Computed values

Crystal  Space group  Theory  Formation energy [eV/atom]
NbCrO₄  #13  r2SCAN  -2.7
ReBe3  Pm-3m  PBEsol  -0.1
Ti₃Po₂O₁₀  #15  r2SCAN  -2.4
Ir₃NiLa₂  #166  r2SCAN  -0.7
Ta₃Al₂CoSr₆O₁₈  #71  r²SCAN+rVV10  -3.3
WCrNi₂O₈  #1  r2SCAN  -1.7
CoFeYSi₂  #119  r2SCAN  -0.7
K5InSe4  Pbca  r²SCAN+rVV10  -1.2
AuCaSi₃  #107  r2SCAN  -0.3
ordered PdI₁.₅Br₀.₅  #20  r2SCAN  -0.3
YPd2Sn  Fm-3m  r2SCAN  -0.9
HfTaMn3Co5Sb5  Imm2  r2SCAN  -0.3
CdRaSiS₄  #40  r²SCAN+rVV10  -1.3
Cu₂GeO₃  #36  PBEsol  -0.9
ScTi2N3  P-3m1  r2SCAN  -2.0
Bi₄Po₂S  #166  optB86b-vdW  -0.2
RbNi2CoO6  C2/m  r²SCAN+U  -1.2
VCs₂Se₃  #12  r2SCAN  -1.3
MgSnVO3F3  P21  r2SCAN  -2.9
Mg2VCO2  I4/mmm  r2SCAN  -2.1
IrGeAs  #31  r²SCAN+rVV10  -0.4
ordered K₂.₅Na₀.₅Ni₂O₄  #38  r²SCAN+U  -1.3
Al₅CoTe₃O₁₈  #12  r2SCAN  -2.2
NbTi₄CN₄  #139  r2SCAN  -1.6